Relaxed structures from a DFT study of interstitial C near the interface of nitrided SiO2 on 4H-SiC(11-20)

They can include metastable forms and reference structures, such as a clean host or a free molecule. Learned potentials proposed many of the starting structures, and made any amorphous part.

A periodic cell (C69H4N12O60Si107), relaxed in r2SCAN:
252
Lattice="10.6618 0 0 0 10.0772 0 0.2082 1.0451 27.3764" pbc="T T T"
C 2.747 2.161 0.548
Si 2.657 0.198 0.575
Si 0.973 2.907 0.625
Si 8.034 0.421 0.712
Si 9.979 5.405 0.67
Si 6.223 7.838 0.692
C 6.324 9.711 0.681
Si 6.289 2.876 0.768
N 0.906 4.668 0.849
Si 4.616 5.313 0.782
Si 0.962 7.864 0.752
N 1.027 9.629 0.83
N 7.874 2.171 0.895
N 6.239 4.627 0.888
N 4.652 7.066 0.904
N 10.037 7.157 0.873
Si 0.091 0.262 2.148
C 0.061 2.151 2.117
C 8.963 4.685 2.115
C 7.228 7.188 2.126
C 3.638 9.692 2.103
C 8.981 9.717 2.137
Si 5.397 0.286 2.179
C 5.369 2.168 2.231
Si 3.608 2.787 2.188
Si 8.933 2.796 2.162
C 3.619 4.681 2.231
Si 1.853 5.297 2.2
Si 7.191 5.302 2.188
C 1.91 7.179 2.2
Si 3.675 7.784 2.195
Si 9.003 7.815 2.154
Si 2.717 0.3 3.653
Si 8.092 0.258 3.717
C 2.705 2.175 3.695
C 8.086 2.161 3.737
Si 0.937 2.784 3.708
C 0.974 4.668 3.748
Si 9.862 5.293 3.716
C 9.881 7.193 3.701
Si 0.973 7.815 3.713
Si 6.338 7.812 3.714
C 0.956 9.713 3.713
C 6.31 9.7 3.705
Si 6.291 2.78 3.753
C 6.308 4.678 3.75
Si 4.521 5.306 3.801
C 4.536 7.221 3.791
Si 5.406 0.242 5.239
C 7.314 7.158 5.178
Si 9.033 7.802 5.234
Si 3.515 7.99 5.165
C 3.588 9.821 5.192
Si 0.083 0.25 5.267
C 0.079 2.14 5.263
C 5.405 2.125 5.274
Si 3.618 2.751 5.268
Si 8.967 2.753 5.279
C 3.651 4.641 5.332
C 8.982 4.641 5.26
Si 1.868 5.288 5.3
Si 7.212 5.257 5.276
C 1.814 7.192 5.264
C 8.976 9.686 5.255
Si 6.526 7.756 6.721
Si 2.712 0.261 6.805
C 2.719 2.139 6.817
C 8.093 2.084 6.819
Si 6.324 2.682 6.812
Si 0.95 2.763 6.815
C 6.389 4.519 6.812
C 0.954 4.652 6.824
Si 9.844 5.274 6.815
C 9.839 7.169 6.811
C 3.942 7.546 6.846
Si 0.934 7.793 6.831
C 6.282 9.636 6.78
C 0.95 9.683 6.824
Si 8.082 10.287 6.804
Si 4.617 5.065 6.926
C 5.045 6.785 6.944
C 5.379 2.094 8.34
Si 5.374 10.268 8.339
C 10.724 2.124 8.36
Si 3.589 2.719 8.382
Si 8.947 2.737 8.367
C 3.576 4.597 8.399
C 8.957 4.626 8.361
Si 7.181 5.247 8.354
Si 1.805 5.26 8.382
C 1.674 7.149 8.439
C 7.229 7.149 8.352
Si 8.977 7.781 8.372
C 3.564 9.714 8.387
C 8.949 9.666 8.361
Si 10.72 10.309 8.376
Si 3.369 7.838 8.512
C 2.692 2.124 9.936
C 8.034 2.118 9.905
Si 0.916 2.743 9.919
Si 6.253 2.74 9.881
C 0.921 4.625 9.919
C 6.258 4.637 9.888
Si 4.479 5.271 9.895
Si 9.808 5.255 9.917
C 9.787 7.148 9.936
C 4.452 7.171 9.899
Si 6.254 7.776 9.853
C 0.917 9.674 9.946
C 6.262 9.661 9.873
Si 2.69 10.323 9.944
Si 8.042 10.298 9.896
Si 0.869 7.782 9.961
C 5.366 2.132 11.419
C 3.604 4.649 11.447
Si 1.814 5.253 11.447
Si 7.123 5.269 11.437
C 1.818 7.162 11.447
C 7.124 7.164 11.413
Si 8.909 7.783 11.446
Si 5.379 10.305 11.411
C 10.681 2.116 11.454
Si 8.897 2.731 11.468
Si 3.577 2.758 11.469
C 8.898 4.624 11.455
Si 3.599 7.786 11.473
C 3.588 9.683 11.472
C 8.91 9.676 11.451
Si 10.687 10.299 11.492
C 7.995 2.111 13.046
Si 0.867 2.71 13.023
Si 6.229 2.756 12.981
C 0.907 4.613 12.991
C 6.241 4.646 13.018
Si 4.457 5.277 13.009
Si 9.818 5.269 12.968
C 4.521 7.159 13.032
C 9.853 7.157 12.972
Si 0.964 7.776 12.999
Si 6.284 7.783 12.978
C 6.267 9.678 12.955
Si 2.682 10.326 13.021
Si 8.043 10.285 13.018
C 2.644 2.134 13.051
C 0.925 9.665 13.093
N 10.549 1.994 14.336
N 5.202 2.129 14.258
N 3.467 4.614 14.326
N 1.983 7.095 14.267
N 7.292 7.125 14.277
Si 1.856 5.358 14.427
Si 8.904 7.804 14.449
N 8.983 9.567 14.358
Si 5.324 10.443 14.376
Si 8.964 2.752 14.545
Si 3.622 2.862 14.479
Si 7.215 5.365 14.465
Si 3.561 7.81 14.497
C 3.626 9.675 14.498
C 8.971 4.654 14.553
Si 10.572 10.318 14.575
H 3.121 10.034 15.404
O 6.332 10.107 15.584
O 0.888 5.139 15.742
H 8.382 2.256 15.811
O 6.434 4.913 15.807
O 9.609 7.096 15.761
Si 9.948 5.485 15.925
O 4.165 7.308 15.919
O 3.133 2.508 16.01
O 0.421 9.888 16.09
O 4.139 4.675 17.139
Si 5.723 5.038 17.234
Si 6.387 10.007 17.166
Si 3.322 3.312 17.424
O 9.509 5.035 17.418
Si 4.631 7.584 17.439
O 5.132 9.107 17.632
O 7.771 9.33 17.588
Si 0.523 9.965 17.722
O 6.4 1.402 17.779
O 5.834 6.554 17.77
O 0.379 1.435 18.136
O 1.885 3.573 18.084
O 6.397 3.989 18.253
O 1.952 9.43 18.26
O 4.209 2.495 18.518
O 3.421 7.327 18.477
O 10.076 9.132 18.578
Si 5.819 2.555 18.72
Si 0.935 2.656 19.02
Si 9.858 5.012 18.995
Si 8.521 9.273 19.012
O 0.417 6.042 19.306
Si 2.739 8.509 19.342
O 10.313 3.531 19.457
O 7.879 8.015 19.796
O 8.605 5.482 19.918
O 8.264 10.583 19.941
O 3.934 9.32 20.062
O 6.301 2.323 20.228
O 1.819 2.155 20.273
O 1.774 7.912 20.498
Si 0.652 6.785 20.731
Si 8.425 6.86 20.773
Si 7.207 1.2 20.962
O 9.894 7.399 21.229
Si 4.562 9.777 21.474
O 6.148 10.139 21.453
Si 2.363 1.84 21.746
O 3.755 1.041 21.846
O 1.04 5.706 21.882
O 7.462 6.627 22.039
O 8.059 1.959 22.117
O 1.185 0.985 22.468
O 4.31 8.577 22.529
O 2.666 3.177 22.616
O 9.69 4.114 22.626
O 7.011 4.217 22.941
Si 8.336 3.277 23.028
Si 0.187 5.152 23.148
Si 6.848 5.793 23.299
O 5.313 6.306 23.565
Si 4.959 7.887 23.834
O 10.184 6.364 23.956
O 6.415 8.538 24.032
Si 1.047 10.852 24.064
Si 2.335 3.405 24.185
O 1.21 4.545 24.232
O 10.161 10.722 24.437
O 1.942 9.597 24.505
O 8.608 2.794 24.558
O 7.702 5.984 24.673
O 1.678 2.067 24.814
O 8.905 8.263 25.034
O 7.583 10.531 24.996
O 3.618 3.779 25.077
Si 9.113 6.662 25.107
O 4.04 8.238 25.132
Si 8.918 1.34 25.182
Si 7.451 8.942 25.176
Si 2.881 9.191 25.755
Si 4.065 4.024 26.608
O 9.565 6.133 26.57
O 6.917 8.414 26.6
O 3.419 10.515 26.593
O 9.191 1.332 26.768
O 5.617 3.502 26.814
H 0.436 3.647 26.766
O 4.134 5.65 26.849
O 1.918 8.387 26.779
H 5.994 11.101 27.166

A periodic cell (C69H4N12O60Si107), relaxed in r2SCAN:
252
Lattice="10.6618 0 0 0 10.0772 0 0.2082 1.0451 27.3764" pbc="T T T"
Si 2.665 0.2 0.581
C 2.752 2.159 0.555
Si 0.988 2.943 0.626
Si 8.026 0.428 0.711
Si 9.996 5.417 0.686
Si 6.211 7.832 0.678
C 6.318 9.708 0.679
Si 6.288 2.875 0.774
Si 4.61 5.307 0.767
Si 0.979 7.874 0.766
N 1.031 9.64 0.821
N 7.874 2.178 0.898
N 6.237 4.626 0.891
N 0.925 4.7 0.878
N 4.634 7.059 0.87
N 10.057 7.169 0.886
Si 0.078 0.321 2.104
C 0.059 2.188 2.094
C 8.977 4.695 2.125
C 7.249 7.184 2.095
Si 8.993 7.826 2.134
C 3.644 9.673 2.111
C 8.981 9.731 2.13
Si 5.4 0.276 2.187
C 5.372 2.16 2.237
Si 3.608 2.763 2.198
Si 8.937 2.812 2.16
C 3.611 4.665 2.218
Si 7.205 5.298 2.186
Si 3.687 7.77 2.198
Si 1.852 5.312 2.257
C 1.897 7.207 2.261
Si 0.851 7.994 3.636
Si 2.733 0.225 3.681
Si 8.097 0.262 3.721
C 2.721 2.114 3.716
C 8.099 2.161 3.738
Si 0.94 2.756 3.717
C 6.334 4.653 3.748
Si 9.866 5.304 3.745
C 4.666 7.159 3.676
C 9.8 7.212 3.725
Si 6.389 7.803 3.679
C 6.323 9.691 3.706
C 0.911 9.83 3.669
Si 6.306 2.761 3.756
C 0.985 4.648 3.797
Si 4.548 5.251 3.753
Si 3.874 7.758 5.205
C 3.623 9.637 5.236
Si 5.426 0.21 5.259
Si 0.052 0.267 5.275
C 0.056 2.145 5.275
C 5.431 2.085 5.282
Si 3.658 2.675 5.267
Si 8.952 2.772 5.289
C 3.723 4.513 5.28
C 8.956 4.662 5.278
Si 7.182 5.281 5.291
C 7.184 7.176 5.267
C 1.284 7.54 5.307
Si 8.937 7.801 5.298
C 8.951 9.69 5.278
Si 1.95 5.066 5.39
C 2.391 6.784 5.41
C 2.718 2.093 6.809
C 8.062 2.133 6.832
Si 0.929 2.721 6.838
Si 6.284 2.744 6.826
C 6.296 4.633 6.833
Si 4.516 5.245 6.824
Si 9.81 5.267 6.843
C 4.566 7.151 6.838
Si 6.315 7.787 6.833
C 6.285 9.67 6.818
Si 2.712 10.267 6.808
Si 8.058 10.317 6.826
C 0.915 4.599 6.865
C 9.675 7.155 6.909
C 0.904 9.713 6.855
Si 0.709 7.838 6.971
Si 3.587 7.778 8.337
Si 5.377 10.303 8.35
C 5.375 2.123 8.355
C 10.698 2.125 8.385
Si 3.595 2.739 8.359
Si 8.925 2.751 8.387
C 3.595 4.637 8.358
C 8.926 4.632 8.384
Si 1.815 5.271 8.362
Si 7.153 5.266 8.381
C 1.786 7.17 8.353
C 7.123 7.157 8.398
Si 8.864 7.789 8.428
C 3.597 9.665 8.355
C 8.918 9.681 8.385
Si 10.691 10.326 8.408
C 2.7 2.122 9.914
C 8.024 2.126 9.925
Si 0.921 2.749 9.92
Si 6.247 2.751 9.901
C 0.927 4.638 9.912
C 6.251 4.638 9.911
Si 4.475 5.267 9.902
Si 9.809 5.264 9.921
C 4.461 7.164 9.905
C 9.812 7.161 9.923
Si 0.928 7.784 9.919
Si 6.235 7.788 9.909
C 0.928 9.674 9.94
C 6.252 9.677 9.893
Si 2.707 10.301 9.911
Si 8.029 10.312 9.92
C 5.363 2.137 11.433
C 3.599 4.645 11.444
Si 1.814 5.257 11.445
Si 7.129 5.275 11.45
C 1.823 7.164 11.436
C 7.147 7.172 11.432
Si 5.376 10.313 11.424
C 10.687 2.121 11.455
Si 8.901 2.737 11.477
Si 3.575 2.753 11.463
C 8.904 4.631 11.463
Si 3.6 7.788 11.456
Si 8.937 7.79 11.452
C 3.589 9.685 11.463
C 8.919 9.682 11.46
Si 10.698 10.3 11.493
C 2.647 2.135 13.048
Si 0.872 2.713 13.025
Si 6.231 2.762 12.991
C 0.911 4.617 12.992
C 6.245 4.651 13.028
Si 4.461 5.279 13.006
Si 9.823 5.274 12.975
C 4.528 7.162 13.022
C 9.863 7.161 12.981
Si 0.971 7.779 12.992
Si 6.294 7.787 12.991
C 6.272 9.683 12.964
Si 2.686 10.327 13.015
Si 8.049 10.29 13.028
C 8 2.117 13.056
C 0.93 9.668 13.093
N 10.555 1.997 14.339
N 5.204 2.134 14.267
N 3.472 4.617 14.323
N 1.992 7.098 14.257
N 7.299 7.13 14.293
Si 1.862 5.362 14.425
N 8.99 9.571 14.367
Si 5.328 10.448 14.383
Si 3.624 2.864 14.479
Si 7.22 5.369 14.476
Si 3.57 7.812 14.488
Si 8.912 7.809 14.459
C 3.631 9.677 14.493
Si 8.971 2.756 14.553
C 8.977 4.659 14.561
Si 10.58 10.321 14.578
H 3.119 10.033 15.397
O 6.337 10.113 15.59
O 0.898 5.145 15.744
H 8.393 2.26 15.821
O 6.441 4.913 15.817
O 9.619 7.1 15.77
Si 9.958 5.489 15.932
O 4.175 7.308 15.91
O 3.128 2.512 16.009
O 0.432 9.891 16.092
O 4.14 4.674 17.14
Si 5.723 5.038 17.24
Si 6.389 10.007 17.171
Si 3.322 3.311 17.425
O 9.521 5.037 17.424
Si 4.63 7.586 17.433
O 5.131 9.108 17.628
O 7.771 9.327 17.594
Si 0.526 9.969 17.725
O 6.405 1.401 17.788
O 5.83 6.555 17.775
O 0.373 1.44 18.136
O 1.888 3.571 18.092
O 6.395 3.99 18.261
O 1.957 9.445 18.271
O 4.21 2.491 18.518
O 3.413 7.331 18.463
O 10.08 9.133 18.578
Si 5.819 2.555 18.725
Si 0.934 2.654 19.025
Si 9.866 5.015 19.001
Si 8.526 9.275 19.016
O 0.427 6.043 19.314
Si 2.745 8.511 19.341
O 10.316 3.533 19.466
O 7.887 8.019 19.806
O 8.613 5.487 19.923
O 8.27 10.588 19.942
O 3.951 9.308 20.06
O 6.3 2.323 20.234
O 1.812 2.143 20.279
O 1.783 7.915 20.5
Si 0.662 6.788 20.738
Si 8.435 6.863 20.78
Si 7.213 1.202 20.965
O 9.905 7.401 21.236
Si 4.573 9.772 21.472
O 6.158 10.138 21.456
Si 2.365 1.827 21.748
O 3.761 1.036 21.837
O 1.051 5.711 21.89
O 7.475 6.629 22.048
O 8.066 1.964 22.117
O 1.198 0.962 22.477
O 4.317 8.575 22.529
O 2.665 3.163 22.619
O 9.7 4.118 22.628
O 7.021 4.221 22.947
Si 8.345 3.28 23.029
Si 0.198 5.154 23.154
Si 6.86 5.796 23.309
O 5.324 6.307 23.573
Si 4.97 7.889 23.834
O 10.198 6.363 23.969
O 6.428 8.54 24.022
Si 1.051 10.841 24.075
Si 2.339 3.394 24.187
O 1.222 4.542 24.235
O 10.163 10.719 24.441
O 1.938 9.586 24.534
O 8.618 2.796 24.558
O 7.715 5.985 24.683
O 1.677 2.061 24.819
O 8.914 8.266 25.037
O 7.587 10.534 24.995
O 3.625 3.758 25.079
Si 9.126 6.666 25.118
O 4.056 8.246 25.134
Si 8.921 1.342 25.183
Si 7.459 8.944 25.171
Si 2.899 9.192 25.771
Si 4.071 4.013 26.608
O 9.582 6.147 26.584
O 6.917 8.413 26.59
O 3.434 10.524 26.598
O 9.189 1.339 26.77
O 5.623 3.494 26.819
H 0.464 3.703 26.754
O 4.139 5.639 26.834
O 1.957 8.384 26.813
H 5.981 11.105 27.171

A periodic cell (C69H4N12O60Si107, charge +1, net moment 1 μB), relaxed in r2SCAN:
252
Lattice="10.6618 0 0 0 10.0772 0 0.2082 1.0451 27.3764" pbc="T T T"
C 2.702 2.113 0.526
Si 2.607 0.158 0.555
Si 0.923 2.865 0.598
Si 7.997 0.389 0.702
Si 4.567 5.265 0.725
Si 9.919 5.373 0.651
Si 0.895 7.832 0.722
Si 6.178 7.803 0.678
C 6.283 9.677 0.682
Si 6.25 2.839 0.761
N 0.845 4.627 0.82
N 4.598 7.019 0.834
N 0.979 9.594 0.824
N 7.833 2.138 0.897
N 6.189 4.591 0.879
N 9.972 7.126 0.875
Si 0.051 0.23 2.139
C 0.019 2.115 2.107
C 8.908 4.657 2.104
C 7.168 7.16 2.141
Si 3.613 7.737 2.11
Si 8.94 7.791 2.148
C 3.599 9.64 2.09
C 8.939 9.691 2.141
Si 5.358 0.25 2.176
C 5.33 2.134 2.232
Si 3.56 2.72 2.16
Si 8.892 2.767 2.154
C 3.555 4.62 2.17
Si 1.791 5.256 2.16
Si 7.14 5.273 2.175
C 1.84 7.139 2.172
Si 2.697 0.191 3.666
Si 8.061 0.243 3.719
C 2.669 2.071 3.683
C 8.054 2.147 3.743
Si 0.899 2.734 3.69
Si 6.258 2.755 3.749
C 0.905 4.627 3.712
C 6.267 4.657 3.75
Si 4.466 5.234 3.707
Si 9.793 5.272 3.698
C 4.488 7.149 3.663
C 9.784 7.174 3.718
Si 0.893 7.783 3.689
Si 6.273 7.793 3.717
C 0.916 9.671 3.715
C 6.274 9.679 3.715
Si 3.479 7.788 5.058
Si 3.572 2.671 5.224
C 3.548 4.523 5.195
Si 1.794 5.238 5.244
C 1.758 7.149 5.22
Si 0.063 0.239 5.267
Si 5.403 0.223 5.259
C 0.051 2.135 5.265
C 5.374 2.113 5.283
Si 8.94 2.772 5.274
C 8.927 4.662 5.265
Si 7.144 5.285 5.287
C 7.156 7.192 5.295
Si 8.957 7.803 5.272
C 3.608 9.649 5.258
C 8.948 9.693 5.27
C 4.25 6.792 6.399
Si 4.448 5.021 6.732
Si 8.106 0.29 6.819
C 2.72 2.12 6.814
C 8.075 2.163 6.83
Si 6.285 2.739 6.822
Si 0.944 2.759 6.812
C 6.273 4.632 6.824
C 0.946 4.655 6.817
Si 9.83 5.286 6.812
C 9.848 7.182 6.823
Si 0.963 7.804 6.808
C 0.949 9.688 6.822
C 6.327 9.772 6.823
Si 2.715 10.31 6.821
Si 6.526 7.931 6.893
C 4.785 7.575 7.305
C 0.069 2.149 8.365
C 5.393 2.159 8.368
Si 3.604 2.744 8.381
Si 8.954 2.778 8.378
C 3.614 4.636 8.357
C 8.949 4.662 8.361
Si 1.847 5.293 8.354
Si 7.173 5.285 8.369
C 1.875 7.203 8.359
C 7.254 7.183 8.415
Si 9.014 7.814 8.389
C 8.967 9.705 8.368
C 3.6 9.786 8.414
Si 0.078 10.334 8.383
Si 5.409 10.36 8.379
Si 3.57 7.948 8.616
C 2.715 2.174 9.943
C 8.057 2.156 9.917
Si 0.938 2.783 9.918
Si 6.28 2.786 9.908
C 0.954 4.671 9.897
C 6.285 4.678 9.908
Si 4.509 5.29 9.91
Si 9.838 5.293 9.911
C 9.875 7.188 9.918
Si 0.974 7.818 9.924
Si 6.321 7.823 9.935
C 0.959 9.708 9.94
C 6.293 9.706 9.897
Si 8.076 10.339 9.915
C 4.538 7.193 10.004
Si 2.715 10.377 9.967
C 5.394 2.171 11.436
C 3.632 4.68 11.448
Si 1.845 5.288 11.445
C 1.87 7.197 11.44
Si 5.412 10.347 11.44
C 10.716 2.153 11.453
Si 3.605 2.793 11.485
Si 8.932 2.767 11.479
C 8.939 4.662 11.456
Si 7.166 5.307 11.459
C 7.201 7.204 11.451
Si 3.645 7.822 11.534
Si 8.987 7.821 11.456
C 3.623 9.721 11.487
C 8.953 9.712 11.457
Si 10.727 10.333 11.499
Si 0.902 2.744 13.03
Si 6.265 2.792 13
C 0.945 4.648 12.988
C 6.281 4.683 13.031
Si 4.497 5.312 13.023
Si 9.857 5.304 12.978
C 9.904 7.192 12.981
Si 1.007 7.811 13.002
Si 6.337 7.82 13.015
C 6.305 9.714 12.972
Si 8.082 10.32 13.033
Si 2.716 10.363 13.042
C 8.032 2.147 13.053
C 2.679 2.168 13.059
C 4.572 7.195 13.07
C 0.963 9.7 13.094
N 10.586 2.024 14.337
N 5.237 2.162 14.27
N 3.504 4.645 14.326
N 2.027 7.127 14.26
N 7.34 7.158 14.305
Si 1.895 5.391 14.431
N 9.022 9.599 14.363
Si 5.359 10.477 14.399
Si 3.657 2.894 14.494
Si 7.255 5.397 14.491
Si 3.598 7.845 14.531
Si 8.952 7.837 14.468
C 3.66 9.711 14.515
Si 9.003 2.786 14.557
C 9.012 4.688 14.56
Si 10.61 10.349 14.584
H 3.158 10.072 15.423
O 6.362 10.124 15.599
O 0.931 5.166 15.742
H 8.419 2.287 15.82
O 6.468 4.939 15.822
O 9.664 7.125 15.769
Si 9.993 5.513 15.94
O 3.157 2.535 16.013
O 4.181 7.335 15.951
O 0.456 9.896 16.085
O 4.168 4.692 17.142
Si 6.415 10.024 17.184
Si 5.751 5.056 17.252
Si 3.348 3.331 17.436
O 9.546 5.051 17.421
Si 4.656 7.604 17.473
O 7.798 9.341 17.588
O 5.159 9.128 17.651
Si 0.542 9.973 17.723
O 6.432 1.424 17.783
O 5.861 6.571 17.786
O 0.396 1.45 18.107
O 1.908 3.586 18.09
O 6.422 4.004 18.267
O 1.968 9.429 18.257
O 4.235 2.509 18.522
O 3.448 7.338 18.507
O 10.096 9.144 18.581
Si 5.844 2.569 18.732
Si 0.952 2.656 19.01
Si 9.882 5.017 19.005
Si 8.54 9.274 19.018
O 0.436 6.049 19.32
Si 2.745 8.52 19.357
O 10.335 3.533 19.457
O 7.895 8.009 19.784
O 8.622 5.478 19.92
O 8.269 10.576 19.953
O 3.929 9.354 20.067
O 1.833 2.117 20.248
O 6.316 2.325 20.239
O 1.778 7.925 20.511
Si 0.66 6.794 20.747
Si 8.432 6.858 20.77
Si 7.212 1.193 20.974
O 9.896 7.4 21.239
Si 4.558 9.784 21.486
O 6.144 10.142 21.468
Si 2.344 1.818 21.735
O 3.742 1.036 21.886
O 1.042 5.711 21.897
O 7.453 6.626 22.026
O 8.069 1.942 22.13
O 1.153 0.963 22.442
O 4.295 8.565 22.518
O 2.611 3.169 22.593
O 9.697 4.096 22.641
O 7.01 4.207 22.918
Si 8.335 3.268 23.03
Si 0.189 5.145 23.155
Si 6.829 5.781 23.272
O 5.291 6.285 23.539
Si 4.925 7.86 23.82
O 10.173 6.351 23.962
Si 1.004 10.832 24.036
O 6.371 8.52 24.053
Si 2.304 3.377 24.165
O 1.213 4.548 24.249
O 10.121 10.703 24.422
O 1.896 9.574 24.482
O 8.581 2.786 24.568
O 7.671 5.973 24.654
O 1.631 2.046 24.792
O 8.88 8.25 25.018
O 7.547 10.516 25.006
O 3.609 3.701 25.05
Si 9.08 6.648 25.087
O 3.985 8.193 25.113
Si 8.885 1.325 25.175
Si 7.426 8.925 25.173
Si 2.826 9.15 25.727
Si 4.034 3.966 26.576
O 9.504 6.108 26.559
O 6.928 8.383 26.612
O 3.369 10.465 26.587
H 0.381 3.59 26.749
O 9.16 1.303 26.767
O 5.583 3.449 26.816
O 4.1 5.595 26.797
O 1.849 8.356 26.752
H 5.953 11.071 27.168
